Computed values

| Compound | Space group | System | Theory | Remark | Result |
|---|---|---|---|---|---|
| D019 MoIr₃ | - | cobalt substituting for iridium (CoIr), 1 out of 18 | r²SCAN | - | mean density of states in a window of roughly ±0.4 eV centred on EF 0.636 states/eV per atom |
| Sc₃IrO₇ | C222₁, No. 20 | neutral scandium interstitial (Scᵢ), 44-atom host supercell | GGA-PBEsol | not the ground state | mean density of states in a window of roughly ±0.4 eV centred on EF 0.318 states/eV per atom; spin polarization P close to the Fermi level -40.66 %; total spin magnetic moment of the cell 4.92 Bohr magnetons; maximum site-projected spin moment 0.745 Bohr magnetons |
| Ba5TaN4F2 | Cm | P substituting for N (4-fold site), 1 in 12 | HSE | - | mean density of states in a window of roughly ±0.4 eV centred on EF 0.191 states/eV per atom |
| HfW2TiO8 | Immm | - | HSE | - | mean density of states in a window of roughly ±0.4 eV centred on EF 0.159 states/eV per atom |
| Mn2AlB2 MAB phase | Cmmm | Sn substituting for Al, 1 in 5 | GGA-PBEsol | - | mean density of states in a window of roughly ±0.4 eV centred on EF 0.615 states/eV per atom; spin polarization P close to the Fermi level 14.19 %; total spin magnetic moment of the cell 4.704 Bohr magnetons; maximum site-projected spin moment 0.506 Bohr magnetons |
| Cu₇In₆ | R3̄m, No. 166 | - | r2SCAN+SOC | - | mean density of states in a window of roughly ±0.4 eV centred on EF 0.319 states/eV per atom |
| Mg₃YRhNi₇ | Cm, No. 8 | cadmium substituting for magnesium (CdMg) (next to 1 Mg, 9 Ni, 3 Rh and 3 Y), 1 out of 9 | optB88-vdW | - | mean density of states in a window of roughly ±0.4 eV centred on EF 0.937 states/eV per atom |
| FeAl₅ | Pmma, No. 51 | - | GGA-PBEsol | - | mean density of states in a window of roughly ±0.4 eV centred on EF 0.375 states/eV per atom; arithmetic mean of the Voigt and Reuss shear moduli 61.02 GPa; modulus of elasticity (Hill average) 153.0 GPa; Poisson's ratio (Voigt–Reuss–Hill average) 0.254; longitudinal wave velocity of the polycrystalline aggregate 7.211 km/s; shear sound speed (polycrystalline) 4.142 km/s |
| Hf₂Zr₂Al₂C₅ | Cm, No. 8 | - | HSE | - | mean density of states in a window of roughly ±0.4 eV centred on EF 0.257 states/eV per atom |
| Y₂Pt₄GeSi₃ | P4̄m2, No. 115 | - | SCAN+rVV10 | - | mean density of states in a window of roughly ±0.4 eV centred on EF 0.454 states/eV per atom |
| CoCrAs₂ | Pmn2₁, No. 31 | (1 0 0) facet, 3.5-Å-thick slab | rMS-RPBEl | - | mean density of states in a window of roughly ±0.4 eV centred on EF 0.583 states/eV per atom; spin polarization P close to the Fermi level -16.76 %; maximum site-projected spin moment 2.919 Bohr magnetons |
| Hf₅ZrGa₂O₂ | Amm2, No. 38 | - | HSE | - | mean density of states in a window of roughly ±0.4 eV centred on EF 0.397 states/eV per atom; formation energy referenced to the Cmcm phases of Zr₃GaO and Hf₃GaO 1.999 meV atom⁻¹ |
| Nb2WAlC2 | P63mc | Sn substituting for Al, 1 in 8 | GGA-PBEsol | - | mean density of states in a window of roughly ±0.4 eV centred on EF 0.420 states/eV per atom |
| BaScP2O8 | P-3m1 | neutral H interstitial, 36-atom cell | OFR2 | - | mean density of states in a window of roughly ±0.4 eV centred on EF 0.574 states/eV per atom |
| NbPdSi | Pnma, No. 62 | platinum substituting for palladium (PtPd), 1 out of 8 | optB88-vdW | - | mean density of states in a window of roughly ±0.4 eV centred on EF 0.568 states/eV per atom |
| AlB2-type ScB₂ | P6/mmm, No. 191 | - | r2SCAN+SOC | - | mean density of states in a window of roughly ±0.4 eV centred on EF 0.274 states/eV per atom |